Computed values

## Rb2Pt3Se2S2 in Cmmm, 2 + 2 superlattice
MS2 results
orientationally averaged effective hole mass (harmonic average): 1.182 m0

## cubic boron monoarsenide in No. 216
mBJ results
orientationally averaged effective hole mass (harmonic average): 0.257 m0
median optical excitation energy: 6.116 eV

## LiCuAl2S4 (lithium copper aluminum sulfide) in No. 82
HSE06 hybrid DFT results
orientationally averaged effective hole mass (harmonic average): 1.093 m0

## Cs3RbSn4Sb4 (cesium rubidium tin antimonide) in No. 8
r2SCAN meta-GGA results
orientationally averaged effective hole mass (harmonic average): 0.264 m0

## CsKBa2Sb2 in P-3m1, 1 + 1 superlattice
r2SCAN meta-GGA results
orientationally averaged effective hole mass (harmonic average): 0.205 m0
GH: 14.29 GPa
aggregate Young's modulus Y (VRH): 35.39 GPa
νH: 0.238
polycrystalline longitudinal elastic wave velocity vl: 2.985 km/s
transverse wave speed cT in a polycrystalline solid: 1.750 km/s

## K2Tl2SeS in No. 26, 1:1 superlattice
GGA-PBEsol results
orientationally averaged effective hole mass (harmonic average): 1.720 m0

## ZrO2 in P42/nmc
HLE17 results
remark: doubtful
orientationally averaged effective hole mass (harmonic average): 1.454 m0

## SnMg2GeO6 in No. 38, 2:2 superlattice
GGA-PBEsol results
remark: doubtful
orientationally averaged effective hole mass (harmonic average): 2.115 m0

## RbKBa2P2 in P-4m2, 1 + 1 superlattice
TASK results
orientationally averaged effective hole mass (harmonic average): 1.411 m0

## Zn2Mg2SSe3 in No. 113, 2:2 superlattice
r2SCAN meta-GGA results
orientationally averaged effective hole mass (harmonic average): 0.490 m0

## SnZrSi2O8 in No. 82, 1:1 superlattice
MGGAC results
remark: doubtful
orientationally averaged effective hole mass (harmonic average): 1.768 m0

## CdMgBeSSe2 in No. 31, 2:2 superlattice
HSE06 hybrid DFT results
orientationally averaged effective hole mass (harmonic average): 0.476 m0

## Cu2InAlS2TeSe in P1, 3 + 3 superlattice
GGA-PBEsol results
orientationally averaged effective hole mass (harmonic average): 0.309 m0

## CaMgPb2P4 (calcium magnesium lead phosphide) in No. 17, 2:2 superlattice
GGA-PBEsol results
orientationally averaged effective hole mass (harmonic average): 0.294 m0

## CsLaCdS3 (cesium lanthanum cadmium sulfide) in No. 63
DFT-LDA results
remark: doubtful
orientationally averaged effective hole mass (harmonic average): 0.866 m0

## SrCaAg2As2 (strontium calcium silver arsenide) in No. 164
HSEsol results
orientationally averaged effective hole mass (harmonic average): 0.066 m0

## Sc2AlGaN4 in Pm, 2 + 2 superlattice
r2SCAN meta-GGA results
remark: doubtful
orientationally averaged effective hole mass (harmonic average): 1.648 m0

## Au2Cs2TeSe in No. 38, 1:1 superlattice
GGA-PBEsol results
orientationally averaged effective hole mass (harmonic average): 0.673 m0

## GaIn3TeSeS2 in No. 6, 2:2 superlattice
GGA-PBEsol results
orientationally averaged effective hole mass (harmonic average): 0.648 m0

## GaAlCuAgSe2Te2 in No. 3, 2:2 superlattice
GGA-PBEsol results
orientationally averaged effective hole mass (harmonic average): 0.207 m0

## HfCs2F4Br2 in No. 12
GGA-PBEsol results
remark: doubtful
orientationally averaged effective hole mass (harmonic average): 3.323 m0

## VSnO4 in P-421m, 2 + 2 superlattice
r2SCAN meta-GGA results
remark: doubtful
orientationally averaged effective hole mass (harmonic average): 4.084 m0

## titania in No. 141
GGA-PBEsol results
remark: doubtful
orientationally averaged effective hole mass (harmonic average): 1.281 m0
measured: TiO2 (anatase, I41/amd): hole mass = 0.8 m_e (298 K)

## AsTeS2 in No. 1
GGA-PBEsol results
remark: doubtful
orientationally averaged effective hole mass (harmonic average): 0.515 m0